When the (10-10) surface of Mn2FeN3 (P63/mmc) is calculated with r2SCAN, the surface energy is 1.06 J/m^2.

We ran r2SCAN+rVV10 on a (001) slab of UB2O6 (uranyl metaborate) (C2/c, monoclinic) and found that its surface energy is 0.21 J/m^2.

When the V3Re3OsGe (11-20) surface (R-3m, rhombohedral) is calculated with r2SCAN, the surface energy is 2.87 J/m^2.

We ran r2SCAN on the PbY8In7O24 (-111) surface (P-1, triclinic) and found that its surface energy is 1.18 J/m^2.

When the Li4MoO5 (100) surface (C2/c, monoclinic) is calculated with r2SCAN+U, the surface energy is 0.68 J/m^2.

We ran r2SCAN on the Pd2Cu12AgAu9 (001) surface (P4mm, tetragonal) and found that its surface energy is 0.91 J/m^2.

When the Ta3Ru8Al5 (103) surface (I4/mmm, tetragonal) is calculated with r2SCAN, the surface energy is 2.91 J/m^2.

When the (10-1) surface of Mg6Se5S (C2/m) is calculated with r2SCAN, the surface energy is 0.40 J/m^2.